Within r2SCAN meta-GGA, MgPtSbO₆ (#163) is found to have a mean spins with what they induce (Pt) of 0.98 μB.
C4H11BBrF4N (P21/m) was studied in r2SCAN+rVV10 shifted to the HSE06 gap, where its onset of direct absorption at 1 per μm equals 6.95 eV, its calculated onset above band gap equals 0.28 eV, its onset of direct absorption at 10 per μm equals 9.09 eV, its direct absorption at 589 nm equals 0.00 per μm and its efficiency of an ideal solar cell 0.5 μm thick by direct absorption equals 0.0 %.
Within r2SCAN meta-GGA, BaLa₂Au₆ (#191) is found to have a nearest neighbours (Au–Au) of 2.72 Å, a nearest neighbours (La–Au) of 3.36 Å and a nearest neighbours (Ba–Au) of 3.38 Å.
LaAg3Cl6 (R-3) was studied in r2SCAN + SOC, where its valence spin splitting equals 0.00 meV, its valence spin splitting coefficient α equals 0.00 eV Å, its conduction spin splitting equals 0.00 meV and its conduction spin splitting coefficient α equals 0.00 eV Å.
Within r2SCAN meta-GGA, Mg₈In₂Bi (#12) is found to have an interband ε2 (0.5 eV) of 137, an interband ε2 (0.75 eV) of 81, an interband ε2 (1 eV) of 63, an interband ε2 (1.25 eV) of 42, an interband ε2 (1.5 eV) of 33 and an interband ε2 (2 eV) of 21.
Within r2SCAN meta-GGA, SrPdAgSb₂ (#129) is found to have an interband ε2 (0.5 eV) of 58, an interband ε2 (0.75 eV) of 42, an interband ε2 (1 eV) of 23, an interband ε2 (1.25 eV) of 20, an interband ε2 (1.5 eV) of 12 and an interband ε2 (2 eV) of 4.9.
La₂MgPt₃Ge₄ (#115) was studied in r2SCAN meta-GGA, where its mean interband ε2 from 800 to 2500 nm equals 23.
Ca₂Ag₄InGa₃ (#115) was studied in r2SCAN meta-GGA, where its states at the Fermi level equals 0.45 per eV per atom.
Within r2SCAN meta-GGA, La₃MgSn₁₂ (#123) is found to have a states at the Fermi level per eV per atom of its element (La 5d) of 0.48, a states at the Fermi level per eV per atom of its element (La 4f) of 0.20, a states at the Fermi level per eV per atom of its element (Sn 5s) of 0.081 and a states at the Fermi level per eV per atom of its element (Sn 5p) of 0.41.
Within r2SCAN meta-GGA, BaAgAl₂ (#166) is found to have a reflectance (450 nm) of 40 %, a reflectance (550 nm) of 43 %, a reflectance (633 nm) of 41 % and a reflectance (650 nm) of 41 %.
Within r2SCAN+U, ilmenite-type NiMnO₃ is found to have a mean electron effective mass of 4.30 m_e.
Within r2SCAN+rVV10, KRaAsS₄ (#11) is found to have a volume of 29 Å³/atom.
Within HSE06 hybrid DFT, Ba₂Ce₃S₈ (#12) is found to have a calculated least direct gap of 2.30 eV and a calculated band gap with spin-orbit coupling of 2.13 eV.
CsLiMo₃O₁₀ (#62) was studied in r2SCAN meta-GGA, where its electrons per atom (filled shells, Cs 5p) equals 6.0, its band centre from the valence band top (filled shells, Cs 5p) equals -5.43 eV, its electrons per atom (filled shells, Mo 4d) equals 3.4, its band centre from the valence band top (filled shells, Mo 4d) equals -3.76 eV, its electrons per atom (filled shells, O 2p) equals 4.8 and its band centre from the valence band top (filled shells, O 2p) equals -2.10 eV.
Within r2SCAN+rVV10, Rb₃Sn₄Br₁₂ (#204) is found to have a calculated band gap with spin-orbit coupling of 0.00 eV.
Pd(AsF₆)₂ (#2) was studied in r2SCAN+rVV10, where its mean Bader charge (Pd) equals 1.43 e, its mean Bader charge (As) equals 3.25 e and its mean Bader charge (F) equals -0.66 e.
Ti₄Co₅Ni (#123) was studied in r2SCAN meta-GGA, where its states at the Fermi level equals 0.51 per eV per atom.
Within r2SCAN meta-GGA, ZnInGaSe2S2 (C2) is found to have a bulk modulus of 42 GPa.
Within r2SCAN meta-GGA, Mg3Au2Ga (P4/mmm) is found to have an elastic constant (C11) of 93.4 GPa, an elastic constant (C12) of 69.5 GPa, an elastic constant (C13) of 69.1 GPa, an elastic constant (C33) of 76.3 GPa, an elastic constant (C44) of 49.4 GPa and an elastic constant (C66) of 46.1 GPa.
CaPdO₃ (#148) was studied in r2SCAN meta-GGA, where its mean electron effective mass equals 5.00 m_e.
Sc₂Pt₃CuSi₄ (#115) was studied in r2SCAN meta-GGA, where its formation energy equals -0.9 eV/atom.
Ag₂MgSnTe₄ (#121) was studied in r2SCAN+rVV10 shifted to the HSE06 gap, where its refractive index at long wavelengths equals 2.98, its electronic permittivity equals 8.87, its refractive index at 589 nm equals 3.02, its birefringence at long wavelengths equals 0.133, its birefringence at 589 nm equals 0.647 and its onset of direct absorption at 1 per μm equals 0.88 eV.
The 121Sb Mössbauer spectrum of Y₂Rh₅Zn₂Sb (#127) was studied in r2SCAN meta-GGA, where its isomer shift against InSb (Sb) equals 2.53 mm/s, its quadrupole coupling (Sb) equals -2.54 mm/s, its field gradient Vzz (Sb) equals 5.79 ×10²¹ V/m² and its field gradient's asymmetry (Sb) equals 0.00.
Ba₃Zn₂NpO₉ (#164) was studied in r2SCAN meta-GGA, where its field gradient Vzz (Zn) equals 0.60 ×10²¹ V/m², its field gradient's asymmetry (Zn) equals 0.00, its quadrupole coupling size (Zn) equals 1.77 MHz and its highest NQR line (Zn) equals 0.531 MHz.